Task: estimate the ωB97M-V/SMD//B3LYP-D4 result for the second transition state in the aqueous cleavage of the Si-O bond of Si(OH)2F-OH by HO2⁻ (keeping its O-O bond) (3 further explicit waters, etchant at 1 mol/L, associative path; at this point: Si-O breaks and H transfer).
Answer: Wiberg index of the scissile Si–O bond to the leaving group 0.23, intrinsic atomic orbital partial charge on the central silicon atom 1.93 e and IAO charge on the leaving O -0.79 e

Task: estimate the ωB97M-V/SMD//B3LYP-D4 result for the first transition state in the aqueous cleavage of the Si-O bond of Si(SiH3)3-OH (a cluster model of silicon) by OH⁻ (3 further explicit waters, etchant at 1 mol/L, associative path; at this point: Si-O forms and H transfer).
Answer: Wiberg index of the scissile Si–O bond to the leaving group 0.68, intrinsic atomic orbital partial charge on the central silicon atom 0.52 e, IAO charge on the leaving O -0.93 e and bond order (Wiberg) of the nascent Si–O bond 0.09